Compound  Theory  Remark  Result
LaSc0.25Ga0.75O3/PbTi0.5Hf0.5O3 heterojunction, pseudomorphic on LaSc0.25Ga0.75O3(001)  a dielectric-dependent hybrid with spin–orbit coupling  -  valence-band offset (first layer minus the second layer) -1.039 eV; calculated bandgap of the first layer 6.467 eV; calculated bandgap of the second layer 3.151 eV
LaGa0.75In0.25O3/K0.5Ag0.5NbO3 on K0.5Ag0.5NbO3(001)  a dielectric-dependent hybrid with spin–orbit coupling  -  valence-band offset (first layer minus the second layer) -0.426 eV; calculated bandgap of the first layer 5.510 eV; calculated bandgap of the second layer 2.731 eV
Al₀.₄₃₇₅In₀.₅₆₂₅As/Cd₀.₄₃₇₅Zn₀.₅₆₂₅Se heterojunction, pseudomorphic on InP(110)  HSE06 with spin–orbit coupling  -  valence-band offset (first layer minus the second layer) 0.734 eV; calculated bandgap of the first layer 1.299 eV; calculated bandgap of the second layer 1.759 eV
BaGeO3/KNbO3 on KNbO3(001)  a dielectric-dependent hybrid with spin–orbit coupling  -  valence-band offset (first layer minus the second layer) 0.147 eV; calculated bandgap of the first layer 1.700 eV; calculated bandgap of the second layer 2.889 eV
β-Ga₀.₅Al₁.₅O₃/β-Al₀.₅In₀.₂₅Ga₁.₂₅O₃ heterojunction, pseudomorphic on β-Al₀.₅Ga₁.₅O₃(010)  a dielectric-dependent hybrid with spin–orbit coupling  this method failed a lab check: barrier for holes  valence-band offset (first layer minus the second layer) -0.262 eV
In0.25Ga0.75P/Hg0.125Zn0.875S0.6875Se0.3125 on GaAs(110)  HSE06 with spin–orbit coupling  -  valence-band offset (first layer minus the second layer) 0.650 eV; calculated bandgap of the first layer 1.899 eV; calculated bandgap of the second layer 2.153 eV
BiScO₃/SrTiO₃ heterojunction, pseudomorphic on NdScO₃(001)  a dielectric-dependent hybrid with spin–orbit coupling  -  valence-band offset (first layer minus the second layer) 0.472 eV; calculated bandgap of the first layer 3.494 eV; calculated bandgap of the second layer 3.332 eV
Ba₀.₅Sr₀.₅Hf₀.₇₅Ti₀.₂₅O₃/KNbO₃ heterojunction, pseudomorphic on Ba₀.₅Sr₀.₅Hf₀.₇₅Ti₀.₂₅O₃(001)  a dielectric-dependent hybrid with spin–orbit coupling  -  valence-band offset (first layer minus the second layer) -0.532 eV; calculated bandgap of the first layer 4.596 eV; calculated bandgap of the second layer 2.717 eV